{"formula": "Sr₂Rh", "sg": "Fm3̄m, cubic", "case": "r2SCAN structure", "xc": "LAK + Boltzmann transport with a constant mean free path", "remark": "the same calculation in r2SCAN missed its lab check; the lattice has imaginary phonons at 295 K in one or more functionals", "normal Hall coefficient at 295 K (low field, negative for n-type conduction) [×10⁻¹⁰ m³/C]": -1.14}
{"formula": "HfO₂(001) (monoclinic, aminated, 3.8 bridging NH₂ + 3.8 bridging OH per nm²)", "case": "surface Hf atom (bonded to 6 O, and to O of the adsorbate; 1.6 Å below the adsorbate-free surface's top heavy atom) beside intact adsorbed acetic acid, coverage 0.95 per nm²", "xc": "r2SCAN on r2SCAN+rVV10 geometries", "remark": "the surface is metastable, as it has a lower form; at best metastable, as a reacted form is lower; a bond of the surface opens", "ground-state partial charge on Hf from Bader analysis [e]": 2.66, "Bader charge of Hf with the core hole (hole charge included) [e]": 2.80}
{"formula": "amorphous In-Ga-Zn-O (In:Ga:Zn = 4:1:1)", "case": "O atom (neighbours Ga at 1.79 Å (which has 4 O), In at 2.08 Å (5 O), In at 2.17 Å (6 O); 2.7 Å from the defect) at an O vacancy holding one H (charge +1; as H on metal; the missing O was bonded to 2 In and 1 Ga; nearest metals In at 2.0 Å, In at 2.2 Å, Ga at 2.9 Å, In at 3.3 Å and In at 3.9 Å)", "xc": "HSE06 on r2SCAN geometries", "remark": "such values missed their lab check; a learned potential made the glass; includes a lasting rearrangement of the glass", "¹⁷O C_Q [MHz]": -4.00, "EFG asymmetry parameter η": 0.68}
{"formula": "β-Ga2O3", "sg": "C2/m", "case": "Pt migration by the interstitial mechanism, path: the lowest for long-range travel along one line, charge 0", "xc": "HSE06", "remark": "not checked against measurements", "migration energy barrier [eV]": 0.89, "migration volume (positive if pressure raises the barrier) [Å^3]": 2.4, "slope of migration energy vs. tensile biaxial strain in the (001) plane [meV/%]": -45, "dE_m/dε (uniaxial stress ∥ [100], tensile ε > 0) [meV/%]": -11}
{"formula": "gas-phase electron-impact dissociative ionization AlI + e⁻ → Al⁺ + I + 2e⁻", "xc": "B2GP-PLYP-D3(BJ)//ωB97X-D3(BJ)", "remark": "not checked against measurements", "thermochemical onset at 0 K [eV]": 9.58}
{"formula": "OH-covered a-SiO₂ with 4.1 OH sites per nm²", "case": "reaction O-H* + SiH3(NiPr2) → O-SiH2(NiPr2)* + H2 (first ligand exchange), 1.45 nm² cell", "xc": "HSE06-D3(BJ)//r2SCAN+rVV10 with a CCSD(T) cluster correction", "remark": "r2SCAN+rVV10 missed its lab check on barriers; includes a rearrangement after desorption; one patch of a glass that a learned potential made", "overall activation energy (maximum energy increase from any state to any later state, including desorption) [eV]": 1.57}
{"formula": "pristine surface of amorphous InGaZnO₄", "case": "O atom (bonded to H and O, and to Zn of the surface; donating an H bond to O) of intact adsorbed H2O2, coverage 0.86 per nm²", "xc": "HSE06 ΔSCF on r2SCAN+rVV10 geometries", "remark": "its lab check passed, but had no case like this; one small patch, and a learned potential made the glass; at best metastable, as a reacted form is lower; less sure, as electrons probably drifted into a level that the hole pulls down", "O 1s XPS peak position on a binding-energy scale zeroed at the adsorbate-free surface's vacuum level and calibrated with one measured line [eV]": 539.59, "O 1s chemical shift referenced to the substrate's own O 1s line [eV]": 3.55}
{"formula": "NiSi₂", "case": "A-type step on the (111) surface, fluorite structure, unreconstructed, terrace ending in a whole Si-Ni-Si layer, one layer high, from the vicinal (335) surface with terraces 12.1 Å wide, third lowest-energy edge termination in PBEsol at midway chemical potentials, whose least coordinated atom is Ni with 4 neighbours, with 1 fewer Si atom per period than the crystal and its terraces would have", "xc": "r2SCAN+rVV10 on rescaled PBEsol geometries", "remark": "rough, as it depends on the slab's thickness; such dipoles came out smaller than the few measured ones", "electric dipole moment of one repeat length of step (positive for work function change ΔΦ < 0) [D]": 0.091}
{"formula": "subsurface O_i in TaSi₂(101̄2) (Si termination)", "case": "1.0 O atoms/nm², most stable site up to 2.15 Å deep", "xc": "rev-vdW-DF2", "remark": "this method missed its lab check on pure metals", "ΔE_abs of O vs. gas-phase H₂O − H₂ (negative = exothermic) [eV]": 0.78, "energy relative to adsorbed O [eV]": 2.34}
{"formula": "F_O in amorphous In-Ga oxide (In:Ga = 1:5)", "case": "at an O site originally bonded to Ga at 1.83 Å, Ga at 1.85 Å, In at 2.13 Å", "xc": "r2SCAN", "remark": "a learned potential made the glass; not checked against measurements; one site in one model", "energy change on filling the oxygen vacancy from ½F₂ (charge 0 before and +1 after, Fermi level at the conduction band edge, negative if favourable) [eV]": -4.24, "energy change on filling the oxygen vacancy from ½F₂ (charge +2 before and +1 after, Fermi level at the conduction band edge, negative if favourable) [eV]": -5.94}
{"formula": "Ag + Lu system (two neutral atoms in free space)", "case": "lowest electronic state found, spin-unrestricted", "xc": "scalar-relativistic ωB97M-V", "remark": "unlike r2SCAN's", "excess of α over β electrons at an interatomic distance of 1.6 Å": 0.00}
{"formula": "diamond cubic Si", "sg": "Fd3̄m, cubic", "case": "defect pair of substitutional S and C at an interstitial site, charge +1, spin 1/2, about Cs symmetry, nucleus: Si with 1 C at 1.89 Å and 3 Si at 2.35 to 2.43 Å, 1.89 Å from the atom with the most spin", "xc": "HSE06", "remark": "the isotropic part lacks core polarization", "eigenvalue of A(²⁹Si) closest to zero [MHz]": 30.7, "²⁹Si A-tensor principal component of second-largest magnitude [MHz]": 30.7, "²⁹Si A-tensor eigenvalue of greatest magnitude [MHz]": 33.5}